Computed values

We ran HSE06 ΔSCF on r2SCAN geometries on F on O's site in InGaZnO4 [P2/m] (Ga and Zn ordered in rows, charge +1, on the O site with 1 Zn at 1.98 Å and 3 In at 2.15 to 2.17 Å, atom: In with 5 O at 2.12 to 2.21 Å and 1 F at 2.31 Å, 2.3 Å from the defect) (remark: such values missed their lab check, which had only other elements) and found that its In 3d binding energy shift with respect to the corresponding site in the pristine bulk is 0.65 eV and its In 3d BE shift referenced to the mean over In sites in the pristine host is 0.63 eV.